compound; space group; system; experiment; functional; remark; VBM depth below vacuum [eV]
SnSb₂S₂Te₂; R3m, No. 160; two-dimensional structure, 2 layers; -; DFT (r2SCAN); doubtful; 4.3
cotunnite-type barium bromide (001) surface; -; 14.8 Å film; -; DFT (r2SCAN); -; 6.6
MgCdS2; P3m1; (11-20) surface, 4.1 Å film; -; HSE06@PBE; -; 7.2
W₂S₃Se; Pm, No. 6; two-dimensional structure, 3 layers; -; DFT-LDA; doubtful; 5.5
BiAl₃AsSb (11-20) surface; P3m1, No. 156; 6.4 Å film; -; DFT-LDA; -; 5.1
Bi₂Te₃ (bismuth(III) telluride); R-3m, No. 166; two-dimensional structure, 1 layer; Bi2Te3 (R-3m): ionisation energy 5.3 eV (photoemission threshold); DFT-LDA; -; 5.4
beta-H₂CdO₂; -; two-dimensional structure, 2 layers; -; HSE06@PBE; -; 5.6
Na₂Te (sodium telluride); -; (110) thin film, about 8 Å thick; -; DFT (PBE); -; 4.6
ZrSnN2Cl2; C2/m; sheet, 2 layers; -; LAK; -; 7.4
SnGeN2; Ima2; (010) surface, 11.5 Å film; -; HSE06@PBE; -; 4.8
AlB₂P₃ (11-20) surface; P3m1, No. 156; 6.8 Å film; -; DFT (PBEsol); -; 5.4
Mo₂S₃Te; Cm, No. 8; two-dimensional structure, 2 layers; -; HSE06@PBE; doubtful; 6.1